Computed values

At the ωB97X-D3(BJ) level, the gas-phase abstraction Pt(CH3)3Cp + H → Pt(CH2)(CH3)2Cp + H2 shows a Hirshfeld charge on the Pt in the first product of 0.50 e, a H-H distance (new bond in the second product) of 0.76 Å and a H-H Mayer bond order (new bond in the second product) of 1.00.